With SevenNet-l3i5 (machine-learned potential), we obtain for delta-AuSn (+1% uniaxial strain along [1-100]) a lowest optical phonon at the zone centre (negative if imaginary) of 36.97 cm⁻¹.